Simulation summary

Within DFT-LDA, the (111) surface plane of Au (21.6 Å slab) is found to have a near-Fermi-level density of states (DOS, window half-width ≈ 0.2 eV) of 0.311 states/eV per atom.
Within DFT (r2SCAN), a neutral Zr vacancy in Zr$_4$Co$_7$Si$_6$ (Im-3m) (relative to the pure elements, supercell of 34 atoms) is found to have a formation enthalpy of 4.11 eV.
Ni$_4$SiGeO$_8$ (F-43m) was studied in DFT (r2SCAN), where its m$_h$* (harmonic average over directions) equals 1.485 m₀.
Within DFT (PBE), Sn$_2$Si$_2$GeC$_3$ (Fmm2) is found to have a theoretical density of 5.327 g cm⁻³, a mean NN distance of 2.066 angstrom, a unit cell dimension a of 6.943 angstrom, a lattice constant b of 7.185 angstrom, a lattice constant c of 10.05 angstrom and a mean Ge–neighbor distance (4 nearest neighbors) of 2.410 angstrom.
Within SCAN, the (0001) surface plane of dhcp Al (P6$_3$/mmc) (16.4 Å slab) is found to have a near-Fermi-level density of states (DOS, window half-width ≈ 0.2 eV) of 0.451 states/eV per atom.
Within r2SCAN+rVV10, the (10-10) surface plane of TiNbC$_2$ (R-3m) (3.6 Å slab) is found to have a calculated E$_{gap}$ of 0.00 eV.
Substitutional As in C (Fd-3m) (substitution level 1/54) was studied in DFT (PBEsol) (remark: doubtful: it includes the strain energy of another functional's geometry), where its substitutional energy equals 9.97 eV.
Within PBE+rVV10L, the (001) surface of B20 CoGe (P213) (9.3 Å film) (remark: doubtful: it includes the strain energy of another functional's geometry) is found to have an E$_{surf}$ of 1.60 J m-2.
The (11-20) surface plane of Cd$_2$HgS$_2$Se (P3m1) (4.3 Å slab) was studied in BLYP, where its E$_{vac}$ − E$_{VBM}$ equals 5.39 eV.
Within DFT (r2SCAN), a neutral Mg vacancy (4-fold site) in Mg$_2$Sn$_3$O$_8$ (P6$_3$mc) (calculated in a cell of 26 atoms) is found to have a mean radial shift ⟨Δr⟩ of the defect's first neighbours (negative if inward) of 0.181 angstrom and a maximum displacement of a host atom from its unrelaxed position of 0.210 angstrom.
Within hybrid DFT (HSE06), an ultrathin sheet of MoSeTe (Pnma) (1 monolayer) is found to have an E$_{vac}$ − E$_{VBM}$ of 5.37 eV.
SbAs$_3$ (R-3m) was studied in SevenNet-l3i5 (machine-learned potential), where its V/N equals 25.2 Å3/atom.
The (11-20) surface of In2GaAlP4 (P3m1) (10.1 Å film) was studied in DFT (PBEsol) (remark: doubtful: it includes the strain energy of another functional's geometry), where its E$_{surf}$ equals 0.69 J m-2.
Within HSE06@PBE, an ultrathin sheet of CdI2-type MgI$_2$ (P-3m1) (1 monolayer) is found to have an E$_{vac}$ − E$_{VBM}$ of 7.00 eV.
A N substitutional on O (site 1 of 3) in Ta$_2$O$_5$ (P2/m) (substitution level 1/20) was studied in DFT (PBE), where its unit cell dimension a equals 3.872 angstrom, its lattice constant b equals 3.894 angstrom, its lattice constant c equals 6.929 angstrom, its doped-site bond distance d$_{avg}$, averaged over the 2 nearest neighbours equals 2.000 angstrom and its atomic volume change ΔΩ/Ω$_0$ equals 0.066 %.
A Sn substitutional on Ga in In$_2$GaSb$_3$ (P3m1) (substitution level 1/4) was studied in PET-OMat-S (machine-learned potential), where its substitutional energy equals 0.32 eV.
An Au substitutional on Pd (8-fold site) in CaPd$_5$ (P6/mmm) (substitution level 1/30) was studied in AM05, where its near-Fermi-level density of states (DOS, window half-width ≈ 0.4 eV) equals 0.807 states/eV per atom.
The (110) surface plane of SnHfO$_4$ (I4$_1$md) (7.3 Å slab) was studied in DFT-LDA, where its E$_{vac}$ − E$_{VBM}$ equals 8.04 eV.
Nb$_3$CN$_2$ (Amm2) was studied in PET-OMat-S (machine-learned potential), where its arithmetic mean of the Voigt and Reuss shear moduli equals 185.1 GPa, its Hill-averaged Young's modulus equals 459.5 GPa and its VRH Poisson's ratio equals 0.241.
InAlO$_3$ (Cm) was studied in DFT (PBE), where its m$_h$* (harmonic average over directions) equals 3.017 m₀.
Cd$_2$SSe (P3m1) was studied in DFT-LDA, where its calculated E$_g$ (direct) equals 0.484 eV.
Within MS2, a neutral Ge-on-Si antisite (site 7 of 7) in Si7Ge (Cm) (32-atom cell) is found to have a calculated widest gap in the density of states around E$_F$ of 0.755 eV and a calculated electronic gap between occupied and empty levels of 0.755 eV.
A neutral S vacancy (next to 2 Hf and 1 Nb) in a sheet of HfNbS4 (under +1% of biaxial strain in its plane, 36-atom cell) was studied in DFT (PBEsol), where its distance between the outermost atomic planes equals 3.245 angstrom, its mean radial shift ⟨Δr⟩ of the defect's first neighbours (negative if inward) equals 0.391 angstrom and its maximum displacement of a host atom from its unrelaxed position equals 0.487 angstrom.
Within MACE-MPA-0 (machine-learned potential), Mn$_3$CuAu$_2$Sn$_2$ (Amm2) is found to have a V/N of 16.9 Å3/atom.
Fe substituting for Cu in AgCuAl6 (P4/mmm) (1 in 4) was studied in DFT-LDA, where its near-Fermi-level density of states (DOS, window half-width ≈ 0.4 eV) equals 0.407 states/eV per atom.
Within DFT (r2SCAN), Mg5Cd2Se7 (Immm) is found to have a theoretical density of 5.018 g cm⁻³, a mean NN distance of 2.749 angstrom, a unit cell dimension a of 3.914 angstrom, a lattice constant b of 5.542 angstrom, a lattice constant c of 27.43 angstrom and a mean Cd–neighbor distance (6 nearest neighbors) of 2.800 angstrom.
Within optB88-vdW, a neutral As vacancy in rock salt AlAs (Fm-3m) (Al-rich environment, 54 atoms per supercell) (remark: doubtful: it includes the strain energy of another functional's geometry) is found to have a formation enthalpy of 0.47 eV.
Within HSE06@PBE, ordered ZnS0.25Se0.25Te0.5 (Cm) is found to have a calculated E$_{gap}$ of 1.77 eV.
Within DFT (PBE), the (010) surface plane of MoGeSi (Cmmm) (12.1 Å slab) is found to have an E$_{vac}$ − E$_F$ of 4.36 eV.
An ultrathin sheet of In$_2$SeS (R3m) (2-layer stack) was studied in PBE+D3(BJ), where its cleavage energy E$_{cl}$ equals 0.30 J m-2.
Al$_2$CS (R-3m) was studied in DFT (PBE), where its unit cell dimension a equals 3.210 angstrom, its lattice constant c equals 16.49 angstrom, its theoretical density equals 3.320 g cm⁻³, its mean NN distance equals 2.223 angstrom and its shortest interatomic distance equals 2.122 angstrom.
The (11-20) surface plane of La$_2$YLuO$_6$ (P3m1) (7.5 Å slab) was studied in DFT (PBEsol), where its mean NN distance equals 2.193 angstrom, its film thickness (nucleus to nucleus) equals 5.995 angstrom and its shortest interatomic distance equals 2.098 angstrom.